Calculations on Zr5Sn3Se [#193] with DFT-r2SCAN yield an elastic constant (C11) of 230 GPa, an elastic constant (C12) of 79.7 GPa, an elastic constant (C13) of 57.9 GPa, an elastic constant (C33) of 203 GPa and an elastic constant (C44) of 68.0 GPa. Calculations on TaNiP8 [#163] with DFT-r2SCAN yield an elastic constant (C11) of 267 GPa, an elastic constant (C12) of 72.8 GPa, an elastic constant (C13) of 68.8 GPa, an elastic constant (C33) of 286 GPa, an elastic constant (C44) of 99.3 GPa and an elastic constant (C15) of 17.8 GPa. Calculations on Zr3Co2Si4 [C2/m] with DFT-r2SCAN yield an elastic constant (C46) of 1.5 GPa. With DFT-r2SCAN, we obtain for YRhGe [#62] an elastic constant (C11) of 206 GPa, an elastic constant (C12) of 68.9 GPa, an elastic constant (C13) of 89.0 GPa, an elastic constant (C22) of 216 GPa, an elastic constant (C23) of 116 GPa and an elastic constant (C33) of 177 GPa. Calculations on AgIn3As2Se2 [#115] with r²SCAN+rVV10 yield an elastic constant (C11) of 90.4 GPa, an elastic constant (C12) of 30.2 GPa, an elastic constant (C13) of 47.5 GPa, an elastic constant (C33) of 72.9 GPa, an elastic constant (C44) of 21.6 GPa and an elastic constant (C66) of 12.1 GPa. Calculations on V3Mo2Cr2 [#12] with DFT-r2SCAN yield an elastic constant (C44) of 73.0 GPa, an elastic constant (C55) of 86.2 GPa, an elastic constant (C66) of 60.8 GPa, an elastic constant (C15) of -35.3 GPa, an elastic constant (C25) of 19.8 GPa and an elastic constant (C35) of 30.0 GPa. Calculations on Ba2Mg2As3 [#12] with r²SCAN+rVV10 yield an elastic constant (C11) of 98.8 GPa, an elastic constant (C12) of 22.2 GPa, an elastic constant (C13) of 23.2 GPa, an elastic constant (C22) of 90.3 GPa, an elastic constant (C23) of 30.1 GPa and an elastic constant (C33) of 79.7 GPa. Calculations on Ca2Ag3In2 [C2/m] with DFT-r2SCAN yield an elastic constant (C11) of 61.6 GPa, an elastic constant (C12) of 52.9 GPa, an elastic constant (C13) of 28.9 GPa, an elastic constant (C22) of 61.1 GPa, an elastic constant (C23) of 50.2 GPa and an elastic constant (C33) of 93.2 GPa.